Computed values

According to LAK, copper tin antimonide (Cu12Sn3Sb) (Pmm2, no. 25) (remark: doubtful: it includes the strain energy of another functional's geometry) has a ΔH_f of 0.09 eV per atom.